DFT results

At the r2SCAN level, Au on Ti's site in Ti2N in P42/mnm (remark: not checked against measurements) shows an E_sol(Au), μ_Au = E_bulk(Au), μ_Ti = E_bulk(Ti) of 4.06 eV.

At the HSE06 on r2SCAN geometries level, an extra K atom in amorphous Si4O5N2 (charge +1, Fermi level at mid-gap, mean over cells' lowest sites) (remark: not checked against measurements; a learned potential made the glass) shows a solution energy relative to an isolated K atom of -2.87 eV.

At the r2SCAN level, Al_i in amorphous Si4O5N2 (charge state q = +1, electron chemical potential at midgap, average over the cells' most stable sites) (remark: not checked against measurements; a learned potential made the glass) shows a solution energy with respect to elemental bulk Al of 0.02 eV and a solution energy relative to an isolated Al atom of -3.57 eV.

At the r2SCAN+rVV10 on rescaled r2SCAN geometries level, carbon in an interstitial position in iridium monosilicide in Pnma, #62 (energetically preferred site, surrounded by 3 Ir and 2 Si, C chemical potential from diamond) (remark: not checked against measurements) shows a solution energy without ZPE correction of 2.57 eV.

According to r2SCAN, copper in an interstitial position in AlN2Ti in I41/amd, #141 (chemically ordered alloy) (remark: not checked against measurements) has a Cu defect formation energy (reference: elemental bulk Cu) of 7.88 eV.

According to r2SCAN, Ru on Nb's site in Nb4N3 in I4/mmm (the lowest of the inequivalent sites) (remark: not checked against measurements) has an E_sol(Ru), μ_Ru = E_bulk(Ru), μ_Nb = E_bulk(Nb) of 2.36 eV.

According to PBEsol on r2SCAN geometries, tungsten in an interstitial position in titanium disilicide in Fddd, #70 (remark: not checked against measurements; it pushes an atom of Ti off its site) has a W defect formation energy (reference: elemental bulk W) of 3.35 eV.

According to r2SCAN, carbon in an interstitial position in metallic rhodium in Fm-3m, #225 (lowest-energy site, C coordinated by 6 Rh, C from CH4 with H2 released) (remark: this method missed its lab check on heats of solution) has a solution energy without ZPE correction of 2.33 eV and a ZPE-corrected solution energy of 1.76 eV.

At the RPBE on r2SCAN geometries level, substitutional titanium in molybdenum in Im-3m, #229 (remark: not checked against measurements) shows a Ti defect formation energy (reference: elemental bulk Ti) of -0.83 eV.

According to r2SCAN on r2SCAN+rVV10 geometries, one Xe atom in fluorosilicate glass (SiOF) with 7% F (modelled as Si36F8O68) (at one cell's lowest site, centred 3.17 Å from the nearest atom of the undisturbed glass, closest contact Xe to O 3.35 Å) (remark: not checked against measurements; the glass is a bond-switching model) has a gas insertion energy E_ins (w.r.t. the free gas, negative for binding) of 0.06 eV.

At the RPBE on rescaled r2SCAN geometries level, nitrogen trapped by the copper vacancy in copper dialuminide in I4/mcm, #140 (N neighboring 4 Al, incl. Cu vacancy formation, μ_N from N2(g), μ_Cu from pure Cu) (remark: not checked against measurements) shows a solution energy without ZPE correction of 0.02 eV and an E_sol incl. r2SCAN ZPE of 0.05 eV.

At the optB86b-vdW on r2SCAN geometries level, a ruthenium-for-nitrogen substitution in titanium mononitride in Fm-3m, #225 (element-rich limits at μ_i = μ_i(pure element) or where a vacancy formation energy reaches zero, other compounds neglected) (remark: not checked against measurements) shows a heat of solution of bulk ruthenium at the Ti-rich limit of 5.27 eV and a heat of solution of bulk ruthenium at the N-rich limit of 7.78 eV.

At the r2SCAN level, Ir_i in amorphous MoN (initial guess: largest voids, structure relaxed, mean across sites) (remark: not checked against measurements; a learned potential made the glass) shows a solution energy with respect to elemental bulk Ir of 1.18 eV.

According to PBEsol on r2SCAN geometries, Ru_i in amorphous W2N (initial guess: largest voids, structure relaxed, mean across sites) (remark: not checked against measurements; a learned potential made the glass) has a solution energy with respect to elemental bulk Ru of 0.27 eV.

At the r2SCAN level, a silicon-for-nitrogen substitution in tungsten mononitride in Pm-3m, #221 (element-rich limits at μ_i = μ_i(pure element) or where a vacancy formation energy reaches zero, other compounds neglected) (remark: not checked against measurements) shows a heat of solution of bulk silicon at the W-rich limit of 1.68 eV and a heat of solution of bulk silicon at the N-rich limit of 2.63 eV.

At the HSE06 on r2SCAN geometries level, an interstitial Co in organosilicate glass (SiCOH) with a methyl-to-Si ratio of 1 (charge 0 e, most stable site in each amorphous cell, cell-averaged) (remark: not checked against measurements; the glass is a bond-switching model) shows a solution energy relative to an isolated Co atom of -0.53 eV.

According to PBEsol on r2SCAN geometries, a zinc-for-silicon substitution in moly disilicide in I4/mmm, #139 (element-rich limits at μ_i = μ_i(pure element) or where a vacancy formation energy reaches zero, other compounds neglected) (remark: not checked against measurements; may not be converged with the cell's size) has a heat of solution of bulk zinc at the Mo-rich limit of 0.18 eV and a heat of solution of bulk zinc at the Si-rich limit of 1.08 eV.

According to rev-vdW-DF2 on r2SCAN+rVV10 geometries, one CO2 molecule in a-SiC:H with 42 at.% H (modeled as Si40C44H60) (at the minimum-energy site of one simulation cell, centre 2.25 Å from the closest atom of the guest-free glass, closest contact O···H = 2.35 Å) (remark: not checked against measurements; the glass is a bond-switching model; for the intact gas, which may also react with the glass) has a gas insertion energy E_ins (w.r.t. the free gas, negative for binding) of -0.10 eV.

At the RPBE on rescaled r2SCAN geometries level, nitrogen trapped by the titanium vacancy in titanium trialuminide in I4/mmm, #139 (N with 4 Al and 1 Ti neighbors, incl. vacancy formation, μ_N from NH3 with H2 released, μ_Ti from pure Ti) (remark: not checked against measurements) shows a solution energy without ZPE correction of 2.75 eV and an E_sol incl. r2SCAN ZPE of 2.32 eV.

According to optB86b-vdW on r2SCAN geometries, an aluminum-for-nitrogen substitution in zirconium mononitride in Fm-3m, #225 (element-rich limits at μ_i = μ_i(pure element) or where a vacancy formation energy reaches zero, other compounds neglected) (remark: not checked against measurements) has a heat of solution of bulk aluminum at the Zr-rich limit of 4.54 eV and a heat of solution of bulk aluminum at the N-rich limit of 7.36 eV.

According to r2SCAN, N trapped at a vacancy of Pd in Pd2Si in P-62m (the lowest of the inequivalent Pd sites, N next to 2 Si, including the vacancy's formation, N taken from NH3 with release of H2, removed Pd referred to the pure element) (remark: not checked against measurements) has a solution energy without ZPE correction of 3.91 eV and a ZPE-corrected solution energy of 3.47 eV.

At the optB86b-vdW on r2SCAN geometries level, interstitial Ru in Ta4N3 in I4/mmm (an ordered alloy) (remark: not checked against measurements) shows a Ru defect formation energy (reference: elemental bulk Ru) of 5.75 eV.

At the r2SCAN+rVV10 level, one Ar atom in Si3N4 with an amorphous structure (at the minimum-energy site of one simulation cell, centre 2.69 Å from the closest atom of the guest-free glass, closest contact Ar···N = 2.77 Å) (remark: not checked against measurements; a learned potential made the glass) shows a gas insertion energy E_ins (w.r.t. the free gas, negative for binding) of 0.93 eV and a vibrational zero-point contribution to the solution energy E_sol of 0.03 eV.

According to RPBE on rescaled r2SCAN geometries, fluorine in an interstitial position in nickel monosilicide in Pnma, #62 (most stable configuration, F chemical potential from HF (reactant) and H2 (product)) (remark: not checked against measurements) has a solution energy without ZPE correction of 3.54 eV and an E_sol incl. r2SCAN ZPE of 3.50 eV.

At the r2SCAN+rVV10 level, one CH4 molecule in Si4O5N2 with an amorphous structure (at the minimum-energy site of one simulation cell, centre 3.21 Å from the closest atom of the guest-free glass, closest contact H···O = 2.49 Å) (remark: not checked against measurements; a learned potential made the glass) shows a gas insertion energy E_ins (w.r.t. the free gas, negative for binding) of -0.31 eV and a vibrational zero-point contribution to the solution energy E_sol of 0.05 eV.

According to HSE06 on r2SCAN geometries, Ru_i in amorphous ZrO2 (charge 0 e, most stable site in each amorphous cell, cell-averaged) (remark: not checked against measurements; a learned potential made the glass) has a solution energy relative to an isolated Ru atom of -2.56 eV.

At the r2SCAN level, Co on Cu's site in Cu in Fm-3m (remark: not checked against measurements) shows a Co defect formation energy (reference: elemental bulk Co) of 0.46 eV.

At the RPBE on rescaled r2SCAN geometries level, hydrogen trapped by the carbon vacancy in niobium(IV) carbide in Fm-3m, #225 (H neighboring 6 Nb, incl. C vacancy formation, μ_H from H2(g), μ_C from pure C) (remark: not checked against measurements; the defect's cell may have distorted, which slightly raises its energy) shows a solution energy without ZPE correction of 0.14 eV and an E_sol incl. r2SCAN ZPE of 0.12 eV.

At the PBE0-D3(BJ) on r2SCAN+rVV10 geometries level, one Ne atom in densified glassy SiO2 (at the minimum-energy site of one simulation cell, centre 2.8 Å from the closest atom of the guest-free glass, closest contact Ne···O = 2.83 Å) (remark: not checked against measurements; the glass is a bond-switching model) shows a gas insertion energy E_ins (w.r.t. the free gas, negative for binding) of -0.03 eV.

At the DD-PBE0 on r2SCAN geometries level, Na_i in a-C:H with 36 at.% H (charge state q = +1, electron chemical potential at midgap, average over the cells' most stable sites) (remark: not checked against measurements; the glass is a bond-switching model) shows a solution energy relative to an isolated Na atom of -0.78 eV.

At the PBEsol on rescaled r2SCAN geometries level, carbon trapped by the nickel vacancy in dinickel silicide in Pnma, #62 (the lowest of the inequivalent Ni sites, C next to 3 Ni and 3 Si, including the vacancy's formation, C taken from diamond, removed Ni referred to the pure element) (remark: not checked against measurements) shows a solution energy without ZPE correction of 3.65 eV.

At the DD-PBE0 on r2SCAN geometries level, K_i in amorphous LaAlO3 (charge state q = +1, electron chemical potential at midgap, average over the cells' most stable sites) (remark: not checked against measurements; a learned potential made the glass) shows a solution energy relative to an isolated K atom of -1.66 eV.